First-principles data

Within r2SCAN meta-GGA, cubic Mg4Pd7Ga6 [#229] is found to have a density of 7.64 g/cm³, a ΔE vs. competing phases of 21 meV atom⁻¹, a cohesive energy of 3.71 eV/atom and a Fermi-level density of states of 0.36 per eV per atom.